DFT results

We ran r2SCAN+rVV10 on the ligand transfer F* + ZrCl4 → Cl* + ZrFCl3, which hands Cl to a top Si atom (originally bonded to 3 O and 1 F) on α-cristobalite SiO2(101) at a surface fluorine density of 4.9 nm⁻² (1.63 nm² surface cell) (remark: this method missed its lab check on barriers; a higher saddle may lie on the way) and found that its activation energy from the adsorbed state is 0.98 eV, its transition state energy with respect to the separated reactants is 0.50 eV, its E_a,rev (from the adsorbed products) is 0.68 eV and its overall activation energy with desorption included, taken as the largest climb from any state to a later one is 0.98 eV.